Simulation summary

Q: What does PBEsol give for Te migration in bulk fcc Ag (remark: the same calculation in r2SCAN missed its lab check)?
A: The energy of Te in the substitutional position above its ground-state configuration there is 0.00 eV and the relative stability of the Te_Ag–V_Ag pair (energy above the most stable Te state there) is 0.69 eV.